zirconium platinum nickel silicide (Zr<sub>3</sub>Pt<sub>2</sub>NiSi<sub>3</sub>) in P3m1 was studied in WC, where its electron effective mass equals 1.12 m_e.
In3GaP4 in Amm2 (+0.75% biaxial strain in the (001) plane) was studied in r2SCAN (remark: without LO-TO splitting), where its highest zone-center phonon equals 343 cm-1.
Within PBEsol, strontium calcium chloride (Sr<sub>2</sub>CaCl<sub>6</sub>) in C2/m is found to have a formation energy of -2.45 eV/atom.
Within MACE-MPA-0 (machine-learned potential), NbMn<sub>2</sub>Ga intermetallic in Fm-3m is found to have a shear modulus (Hill average) of 89.82 GPa, a Young's modulus (Hill average) of 229.6 GPa, an elastic constant C11 of 248.3 GPa, an elastic constant C12 of 134.8 GPa, an elastic constant C44 of 122.1 GPa and a Poisson's ratio (Hill average) of 0.278.